Computed values

SnPtBa [P-6m2] was studied in HSEsol, where its density of states within about 0.4 eV of the Fermi level equals 0.666 states/eV per atom. Within PBEsol, Rh2Ir2YCa [Imm2] is found to have a longitudinal speed of sound in a polycrystal of 4.912 km/s, a transverse speed of sound in a polycrystal of 2.517 km/s and an elastic Debye temperature of 324.4 K.